Calculated properties

Crystal; Symmetry; Functional; Energy offset between the first and second valence bands [eV]
Ca3TeO6; R-3; r2SCAN; 0.12
Cu2CdI3Br; Cm; r²SCAN+rVV10; 0.00
RuBr3; Pmmn; r²SCAN+rVV10; 0.00
K3HgZn2F9; P-3m1; r2SCAN; 0.00
Rb2PbIn2O6; C2/m; r2SCAN; 0.00
FrTlO; C2/m; r²SCAN+rVV10; 0.59
K4CaCl6; R-3c; r²SCAN+rVV10; 0.00
C8H14AgNO5S; P-1; r²SCAN+rVV10; 0.25
RbGeCl2F; P21/m; r²SCAN+rVV10; 0.00
Cs2SeOF4; Cmcm; r2SCAN; 0.00
ZnInCl3; P1; r²SCAN+rVV10; 0.11
CsZn2In2F7; R32; r2SCAN; 2.53